gadolinium-doped Ga₀.₇₅Sc₀.₂₅N, rocksalt phase, doping level 12.5% of cation sites, σ = 0, single SQS configuration, Ga₃₀Sc₁₂Gd₆N₄₈ / PBEsol (remark: the same calculation in r2SCAN+rVV10 missed its lab check) / energy referenced to the wurtzite polymorph: 339.0 meV per formula unit